Simulation summary

compound & space group & system & functional & remark & result \\
\hline
MnNi₆Pt & P4/mmm & 1:1 superlattice & r2SCAN & doubtful & shear modulus (Hill average) 97.17 GPa; Young's modulus (Hill average) 251.4 GPa; orbital moment of the most magnetic element 0.010 μB; Poisson's ratio (Hill average) 0.294; longitudinal speed of sound in a polycrystal 5.550 km/s; transverse speed of sound in a polycrystal 3.000 km/s \\
Ti2Tc2NiPdAl2 & P-4m2 & 1 + 1 superlattice & PET-OMat-S (machine-learned potential) & - & shear modulus (Hill average) 88.57 GPa; Young's modulus (Hill average) 228.0 GPa; Poisson's ratio (Hill average) 0.287; longitudinal speed of sound in a polycrystal 6.292 km/s; transverse speed of sound in a polycrystal 3.439 km/s; elastic Debye temperature 472.0 K \\